Q: What does rev-vdW-DF2//r²SCAN+rVV10 give for the reaction MgCl* + F* + SiCl4(g) → MgCl2* + SiFCl3(g) at a top Mg atom (originally bonded to 3 O and 3 F) on fluorinated MgO(111), with 13.1 F per nm² (1.22 nm² slab cell) (remark: not checked against measurements; a state may be metastable)?
A: The reaction energy of the ligand uptake step is 0.41 eV.

Task: estimate the HSE06-D3(BJ)//r²SCAN+rVV10 with a ωB97M-V cluster correction result for the reaction O-H* + SiMe2Cl2 → O-SiMe2Cl* + HCl (first ligand exchange) on OH-functionalized amorphous SiO$_{2}$ (4.1 groups/nm²) (A$_{cell}$ = 1.45 nm²) (remark: not checked against measurements; one patch of a glass that a learned potential made).
Answer: E$_{ads}$ before reaction (negative = bound) -0.91 eV, energy of the separated products relative to the separated reactants -0.44 eV, ΔE$_{rxn}$ from separated reactants to products still adsorbed on the surface -0.70 eV and desorption energy of the gas-phase product 0.26 eV